Calculated properties

| crystal | symmetry | system | theory | remark | result |
|---|---|---|---|---|---|
| second transition state in the aqueous cleavage of the Si-H bond of Si(SiH3)3-H (a cluster model of silicon) by water | - | 3 further explicit waters, in pure water, associative path; at this point: Si-H breaks and 2 H transfers | ωB97M-V/SMD//B3LYP-D4 | - | bond order (Wiberg) of the Si–H linkage to the departing fragment 0.42; IAO charge on the central Si atom 0.47 e; IAO atomic charge on the departing H atom -0.31 e |
| gas-phase reaction [ZnH(OEt)]2 → 2 ZnH(OEt) | - | - | r2SCAN-D4//PBE0-D3(BJ) | not checked against measurements | dissociation enthalpy at 298 K 163.7 kJ/mol |
| m-hafnium oxide | - | Mg replacing Hf (Mg_Hf), total spin moment of 1 μB in the +1 charge state and 0 μB in the 0 charge state | HSE06 | the same atoms are lower as another defect; such barriers missed their lab check, and real ones can be far lower | classical electron-capture energy barrier from the crossing of the configuration-coordinate curves, initial charge +1 2.17 eV |
| GaN | P63mc | N vacancy at the threading edge (a-type) dislocation, Burgers vector 1/3⟨11-20⟩, line along [0001], glide plane (1-100), core structure: 5/7 ring, one defect per 10.4 Å of line | r2SCAN | this method missed its lab check in Si | Eb to the dislocation (q = +1, Eb > 0 attractive) 2.68 eV |